DFT results

compound, symmetry, functional, remark, G_VRH [GPa], VRH Young's modulus [GPa], C11 [GPa], C12 [GPa], C44 [GPa], Poisson's ratio (Hill)
MnIr7, Fm-3m, SevenNet-0 (machine-learned potential), not the ground state, 69.25, 194.1, 387.9, 297.4, 92.06, 0.401